Simulation summary

surface-hydroxylated (0001) α-Al2O3 (areal density of bridging OH = 15.3 nm⁻²), surface O atom (bonded to 2 Al, and to Zr of the adsorbate; level with the adsorbate-free surface's top heavy atom; one of 2 alike) beside the adsorbed product of the step O-H* + O-ZrCl3* → (O)2ZrCl2* + HCl (earlier: ZrCl4 binds at O-H and loses Cl as HCl), at a coverage of 0.73/nm² | r2SCAN on r2SCAN+rVV10 geometries (remark: the product may have lower forms) | spread of initial-state O 1s binding-energy shifts over like sites (maximum minus minimum) 0.34 eV